{"formula": "BaCaZr2O6", "sg": "P4/mmm", "xc": "GGA-PBE", "remark": "doubtful: it includes the strain energy of another functional's geometry", "formation energy [eV atom⁻¹]": -3.3}
{"formula": "AlB2P3", "sg": "R32", "xc": "PBE+D3", "near-Fermi-level density of states (DOS, window half-width ≈ 0.4 eV) [states/eV per atom]": 0.313}
{"formula": "InGa2As2Sb", "sg": "P3m1", "xc": "LDA", "calculated VBM–CBM gap [eV]": 0.0}
{"formula": "KLaNbRuO6", "sg": "F-43m", "xc": "MACE-MPA-0 (machine-learned potential)", "atomic volume [Å3/atom]": 13}
{"formula": "CrNbN2", "sg": "R-3m", "case": "under 5 GPa", "xc": "GGA-PBEsol", "total magnetic moment per atom [μ_B/atom]": 0.5}
{"formula": "TiAl", "sg": "P-6m2", "xc": "GGA-PBEsol", "atomic volume [Å3/atom]": 16}
{"formula": "PtAu", "sg": "R-3m", "xc": "GGA-PBEsol", "atomic volume [Å3/atom]": 16}
{"formula": "Ta2Mo2O11", "sg": "R-3m", "case": "+2.25% uniaxial deformation along [11-20]", "xc": "PBE+D3(BJ)", "m_e* [mₑ]": 0.71}